Compound  Space group  Method  V/N [Å³ per atom]
Pb1 Sn1  #51  DFT-PBEsol  37.9
C3 Nb1 V2  #164  DFT-r2SCAN  9.7
B2NP  P3m1  DFT-PBEsol  8.7
Ga4N3As  Pmm2  DFT-PBE  14.1